RuF(ads) → Ru(ads) + F(ads) on mixed Al/Ru-terminated RuAl(110) | harmonic transition-state theory on rev-vdW-DF2 (remark: this method missed its lab check on barriers; the saddle has no imaginary mode on a rigid slab) | log10(k$_{1}$/s⁻¹), forward step, T = 200 °C 8.0 | log10(k$_{1}$/s⁻¹), forward step, T = 300 °C 8.8 | log10(k$_{1}$/s⁻¹), forward step, T = 400 °C 9.3 | 300 °C reverse rate constant per site at unit coverages, log10(k/s⁻¹) 10.9
monoclinic hafnium oxide in No. 14, Sr-F pair (SrHf–FO), charge 0, spin 1/2, on the O site with 3 Hf at a mean 2.08 Å, about C1 symmetry, nucleus: Hf with 7 O at 2.02 to 2.43 Å, 2.03 Å from the atom with the most spin | DD-PBE0 on HSE06 geometries (remark: this charge is never the stable one; the isotropic part lacks core polarization) | Hf-177 isotropic HFCC -23.6 MHz | ¹⁷⁷Hf dipolar HFC A$_{dip}$ (A∥ = A$_{iso}$ + 2A_dip) -0.91 MHz